Simulation summary

gaseous TiCpF3, name: (cyclopentadienyl)trifluorotitanium
functional: binary-encounter-Bethe (BEB) theory on Hartree-Fock orbitals with an ωB97M-V threshold
remark: not checked against measurements; Hartree-Fock's electronic state may differ from DFT's
total ionization cross section at an incident electron energy of 10 eV: 0.0107 Å²
total ionization cross section at an incident electron energy of 12 eV: 0.509 Å²
total ionization cross section at an incident electron energy of 15 eV: 1.21 Å²
total ionization cross section at an incident electron energy of 20 eV: 3.42 Å²
total ionization cross section at an incident electron energy of 30 eV: 8.15 Å²
total ionization cross section at an incident electron energy of 50 eV: 12.8 Å²

gaseous BMe2(iPr), name: isopropyldimethylborane
functional: binary-encounter-Bethe (BEB) theory on Hartree-Fock orbitals with an ωB97M-V threshold
remark: not checked against measurements
total ionization cross section at an incident electron energy of 10 eV: 0.00602 Å²
total ionization cross section at an incident electron energy of 12 eV: 0.291 Å²
total ionization cross section at an incident electron energy of 15 eV: 1.42 Å²
total ionization cross section at an incident electron energy of 20 eV: 5.10 Å²
total ionization cross section at an incident electron energy of 30 eV: 10.5 Å²
total ionization cross section at an incident electron energy of 50 eV: 15.0 Å²

gaseous GeMeI, name: iodo(methyl)germanium
functional: binary-encounter-Bethe (BEB) theory on Hartree-Fock orbitals with an ωB97M-V threshold
remark: not checked against measurements
total ionization cross section at an incident electron energy of 10 eV: 0.349 Å²
total ionization cross section at an incident electron energy of 12 eV: 1.68 Å²
total ionization cross section at an incident electron energy of 15 eV: 3.77 Å²
total ionization cross section at an incident electron energy of 20 eV: 6.76 Å²
total ionization cross section at an incident electron energy of 30 eV: 10.2 Å²
total ionization cross section at an incident electron energy of 50 eV: 12.2 Å²

gaseous IrOBr, name: bromooxoiridium
functional: binary-encounter-Bethe (BEB) theory on Hartree-Fock orbitals with an ωB97M-V threshold
remark: not checked against measurements; Hartree-Fock's electronic state may differ from DFT's
total ionization cross section at an incident electron energy of 10 eV: 0.00953 Å²
total ionization cross section at an incident electron energy of 12 eV: 0.277 Å²
total ionization cross section at an incident electron energy of 15 eV: 1.38 Å²
total ionization cross section at an incident electron energy of 20 eV: 3.59 Å²
total ionization cross section at an incident electron energy of 30 eV: 6.64 Å²
total ionization cross section at an incident electron energy of 50 eV: 9.15 Å²

gaseous Ni(EtCp)(OH), name: (ethylcyclopentadienyl)(hydroxo)nickel
functional: binary-encounter-Bethe (BEB) theory on Hartree-Fock orbitals with an ωB97M-V threshold
remark: not checked against measurements; its ionization threshold is unsure; Hartree-Fock's electronic state may differ from DFT's
total ionization cross section at an incident electron energy of 10 eV: 0.397 Å²
total ionization cross section at an incident electron energy of 12 eV: 1.06 Å²
total ionization cross section at an incident electron energy of 15 eV: 2.53 Å²
total ionization cross section at an incident electron energy of 20 eV: 6.22 Å²
total ionization cross section at an incident electron energy of 30 eV: 12.1 Å²
total ionization cross section at an incident electron energy of 50 eV: 17.5 Å²

gaseous InMe2(OtBu), name: (tert-butoxo)dimethylindium
functional: binary-encounter-Bethe (BEB) theory on Hartree-Fock orbitals with an ωB97M-V threshold
remark: not checked against measurements
total ionization cross section at an incident electron energy of 10 eV: 0.181 Å²
total ionization cross section at an incident electron energy of 12 eV: 0.743 Å²
total ionization cross section at an incident electron energy of 15 eV: 2.35 Å²
total ionization cross section at an incident electron energy of 20 eV: 7.15 Å²
total ionization cross section at an incident electron energy of 30 eV: 14.1 Å²
total ionization cross section at an incident electron energy of 50 eV: 20.4 Å²

gaseous In(OiPr)3, name: triisopropoxoindium
functional: binary-encounter-Bethe (BEB) theory on Hartree-Fock orbitals with an ωB97M-V threshold
remark: not checked against measurements
total ionization cross section at an incident electron energy of 10 eV: 0.241 Å²
total ionization cross section at an incident electron energy of 12 eV: 1.15 Å²
total ionization cross section at an incident electron energy of 15 eV: 3.38 Å²
total ionization cross section at an incident electron energy of 20 eV: 9.89 Å²
total ionization cross section at an incident electron energy of 30 eV: 20.1 Å²
total ionization cross section at an incident electron energy of 50 eV: 29.5 Å²

gaseous Si(vinyl)Cl2, name: dichloro(vinyl)silicon
functional: binary-encounter-Bethe (BEB) theory on Hartree-Fock orbitals with an ωB97M-V threshold
remark: not checked against measurements
total ionization cross section at an incident electron energy of 10 eV: 0.259 Å²
total ionization cross section at an incident electron energy of 12 eV: 0.607 Å²
total ionization cross section at an incident electron energy of 15 eV: 1.99 Å²
total ionization cross section at an incident electron energy of 20 eV: 5.16 Å²
total ionization cross section at an incident electron energy of 30 eV: 9.58 Å²
total ionization cross section at an incident electron energy of 50 eV: 13.1 Å²

gaseous CF3CO, name: trifluoroacetyl radical
functional: binary-encounter-Bethe (BEB) theory on Hartree-Fock orbitals with an ωB97M-V threshold
remark: not checked against measurements
total ionization cross section at an incident electron energy of 10 eV: 2.3e-06 Å²
total ionization cross section at an incident electron energy of 12 eV: 0.0889 Å²
total ionization cross section at an incident electron energy of 15 eV: 0.218 Å²
total ionization cross section at an incident electron energy of 20 eV: 0.666 Å²
total ionization cross section at an incident electron energy of 30 eV: 2.54 Å²
total ionization cross section at an incident electron energy of 50 eV: 4.94 Å²

gaseous iPr-amd, name: the neutral radical of the N,N'-diisopropylacetamidinato ligand
functional: binary-encounter-Bethe (BEB) theory on Hartree-Fock orbitals with an ωB97M-V threshold
remark: not checked against measurements
total ionization cross section at an incident electron energy of 10 eV: 0.0967 Å²
total ionization cross section at an incident electron energy of 12 eV: 0.412 Å²
total ionization cross section at an incident electron energy of 15 eV: 1.92 Å²
total ionization cross section at an incident electron energy of 20 eV: 6.85 Å²
total ionization cross section at an incident electron energy of 30 eV: 14.7 Å²
total ionization cross section at an incident electron energy of 50 eV: 21.6 Å²

gaseous GaH2(NEt2), name: (diethylamido)dihydridogallium
functional: binary-encounter-Bethe (BEB) theory on Hartree-Fock orbitals with an ωB97M-V threshold
remark: not checked against measurements
total ionization cross section at an incident electron energy of 10 eV: 0.338 Å²
total ionization cross section at an incident electron energy of 12 eV: 0.764 Å²
total ionization cross section at an incident electron energy of 15 eV: 2.18 Å²
total ionization cross section at an incident electron energy of 20 eV: 5.80 Å²
total ionization cross section at an incident electron energy of 30 eV: 11.1 Å²
total ionization cross section at an incident electron energy of 50 eV: 15.6 Å²

gaseous FeH(CO)4, name: tetracarbonylhydridoiron
functional: binary-encounter-Bethe (BEB) theory on Hartree-Fock orbitals with an ωB97M-V threshold
remark: not checked against measurements; its ionization threshold is unsure; Hartree-Fock's electronic state may differ from DFT's
total ionization cross section at an incident electron energy of 10 eV: 0.0912 Å²
total ionization cross section at an incident electron energy of 12 eV: 0.296 Å²
total ionization cross section at an incident electron energy of 15 eV: 0.832 Å²
total ionization cross section at an incident electron energy of 20 eV: 2.29 Å²
total ionization cross section at an incident electron energy of 30 eV: 6.32 Å²
total ionization cross section at an incident electron energy of 50 eV: 10.6 Å²

gaseous InCl2(OH2), name: aquadichloroindium
functional: binary-encounter-Bethe (BEB) theory on Hartree-Fock orbitals with an ωB97M-V threshold
remark: not checked against measurements
total ionization cross section at an incident electron energy of 10 eV: 0.169 Å²
total ionization cross section at an incident electron energy of 12 eV: 0.414 Å²
total ionization cross section at an incident electron energy of 15 eV: 2.06 Å²
total ionization cross section at an incident electron energy of 20 eV: 4.83 Å²
total ionization cross section at an incident electron energy of 30 eV: 8.42 Å²
total ionization cross section at an incident electron energy of 50 eV: 11.5 Å²

gaseous Ga(NHMe), name: (methylamido)gallium
functional: binary-encounter-Bethe (BEB) theory on Hartree-Fock orbitals with an ωB97M-V threshold
remark: not checked against measurements
total ionization cross section at an incident electron energy of 10 eV: 0.406 Å²
total ionization cross section at an incident electron energy of 12 eV: 1.11 Å²
total ionization cross section at an incident electron energy of 15 eV: 2.10 Å²
total ionization cross section at an incident electron energy of 20 eV: 3.93 Å²
total ionization cross section at an incident electron energy of 30 eV: 6.36 Å²
total ionization cross section at an incident electron energy of 50 eV: 8.29 Å²

gaseous SnH3(SH), name: trihydrido(sulfanyl)tin
functional: binary-encounter-Bethe (BEB) theory on Hartree-Fock orbitals with an ωB97M-V threshold
remark: not checked against measurements
total ionization cross section at an incident electron energy of 10 eV: 0.0795 Å²
total ionization cross section at an incident electron energy of 12 eV: 0.548 Å²
total ionization cross section at an incident electron energy of 15 eV: 2.02 Å²
total ionization cross section at an incident electron energy of 20 eV: 4.48 Å²
total ionization cross section at an incident electron energy of 30 eV: 7.44 Å²
total ionization cross section at an incident electron energy of 50 eV: 9.19 Å²

gaseous HfMe4, name: tetramethylhafnium
functional: binary-encounter-Bethe (BEB) theory on Hartree-Fock orbitals with an ωB97M-V threshold
remark: not checked against measurements; Hartree-Fock's electronic state may differ from DFT's
total ionization cross section at an incident electron energy of 10 eV: 0.201 Å²
total ionization cross section at an incident electron energy of 12 eV: 1.14 Å²
total ionization cross section at an incident electron energy of 15 eV: 2.94 Å²
total ionization cross section at an incident electron energy of 20 eV: 7.23 Å²
total ionization cross section at an incident electron energy of 30 eV: 12.7 Å²
total ionization cross section at an incident electron energy of 50 eV: 16.7 Å²

gaseous RuOBr3, name: tribromooxoruthenium
functional: binary-encounter-Bethe (BEB) theory on Hartree-Fock orbitals with an ωB97M-V threshold
remark: not checked against measurements; Hartree-Fock's electronic state may differ from DFT's
total ionization cross section at an incident electron energy of 10 eV: 0.0442 Å²
total ionization cross section at an incident electron energy of 12 eV: 0.549 Å²
total ionization cross section at an incident electron energy of 15 eV: 2.71 Å²
total ionization cross section at an incident electron energy of 20 eV: 6.59 Å²
total ionization cross section at an incident electron energy of 30 eV: 11.7 Å²
total ionization cross section at an incident electron energy of 50 eV: 15.6 Å²

gaseous Zn(NHMe)2, name: bis(methylamido)zinc
functional: binary-encounter-Bethe (BEB) theory on Hartree-Fock orbitals with an ωB97M-V threshold
remark: not checked against measurements
total ionization cross section at an incident electron energy of 10 eV: 0.626 Å²
total ionization cross section at an incident electron energy of 12 eV: 1.30 Å²
total ionization cross section at an incident electron energy of 15 eV: 2.50 Å²
total ionization cross section at an incident electron energy of 20 eV: 5.21 Å²
total ionization cross section at an incident electron energy of 30 eV: 9.22 Å²
total ionization cross section at an incident electron energy of 50 eV: 12.8 Å²

gaseous GeMe(OH)2, name: dihydroxo(methyl)germanium
functional: binary-encounter-Bethe (BEB) theory on Hartree-Fock orbitals with an ωB97M-V threshold
remark: not checked against measurements
total ionization cross section at an incident electron energy of 10 eV: 0.229 Å²
total ionization cross section at an incident electron energy of 12 eV: 0.454 Å²
total ionization cross section at an incident electron energy of 15 eV: 1.05 Å²
total ionization cross section at an incident electron energy of 20 eV: 2.94 Å²
total ionization cross section at an incident electron energy of 30 eV: 5.96 Å²
total ionization cross section at an incident electron energy of 50 eV: 8.61 Å²

gaseous PbS2, name: lead disulfide
functional: binary-encounter-Bethe (BEB) theory on Hartree-Fock orbitals with an ωB97M-V threshold
remark: not checked against measurements; too low, as an outer core shell is left out
total ionization cross section at an incident electron energy of 10 eV: 0.177 Å²
total ionization cross section at an incident electron energy of 12 eV: 1.27 Å²
total ionization cross section at an incident electron energy of 15 eV: 3.58 Å²
total ionization cross section at an incident electron energy of 20 eV: 6.53 Å²
total ionization cross section at an incident electron energy of 30 eV: 9.78 Å²
total ionization cross section at an incident electron energy of 50 eV: 11.6 Å²

gaseous FeCl2(CO)4, name: tetracarbonyldichloroiron
functional: binary-encounter-Bethe (BEB) theory on Hartree-Fock orbitals with an ωB97M-V threshold
remark: not checked against measurements; Hartree-Fock's electronic state may differ from DFT's
total ionization cross section at an incident electron energy of 10 eV: 0.500 Å²
total ionization cross section at an incident electron energy of 12 eV: 1.84 Å²
total ionization cross section at an incident electron energy of 15 eV: 3.98 Å²
total ionization cross section at an incident electron energy of 20 eV: 7.17 Å²
total ionization cross section at an incident electron energy of 30 eV: 13.1 Å²
total ionization cross section at an incident electron energy of 50 eV: 18.5 Å²

gaseous SI, name: sulfur monoiodide
functional: binary-encounter-Bethe (BEB) theory on Hartree-Fock orbitals with an ωB97M-V threshold
remark: not checked against measurements
total ionization cross section at an incident electron energy of 10 eV: 0.146 Å²
total ionization cross section at an incident electron energy of 12 eV: 0.805 Å²
total ionization cross section at an incident electron energy of 15 eV: 2.31 Å²
total ionization cross section at an incident electron energy of 20 eV: 4.56 Å²
total ionization cross section at an incident electron energy of 30 eV: 7.07 Å²
total ionization cross section at an incident electron energy of 50 eV: 8.59 Å²

gaseous HfCl3(SMe), name: trichloro(methanethiolato)hafnium
functional: binary-encounter-Bethe (BEB) theory on Hartree-Fock orbitals with an ωB97M-V threshold
remark: not checked against measurements; Hartree-Fock's electronic state may differ from DFT's
total ionization cross section at an incident electron energy of 10 eV: 0.0376 Å²
total ionization cross section at an incident electron energy of 12 eV: 0.431 Å²
total ionization cross section at an incident electron energy of 15 eV: 2.21 Å²
total ionization cross section at an incident electron energy of 20 eV: 6.84 Å²
total ionization cross section at an incident electron energy of 30 eV: 12.9 Å²
total ionization cross section at an incident electron energy of 50 eV: 17.6 Å²

gaseous GaMe2Ph, name: dimethyl(phenyl)gallium
functional: binary-encounter-Bethe (BEB) theory on Hartree-Fock orbitals with an ωB97M-V threshold
remark: not checked against measurements
total ionization cross section at an incident electron energy of 10 eV: 0.376 Å²
total ionization cross section at an incident electron energy of 12 eV: 1.45 Å²
total ionization cross section at an incident electron energy of 15 eV: 3.44 Å²
total ionization cross section at an incident electron energy of 20 eV: 8.08 Å²
total ionization cross section at an incident electron energy of 30 eV: 14.7 Å²
total ionization cross section at an incident electron energy of 50 eV: 20.3 Å²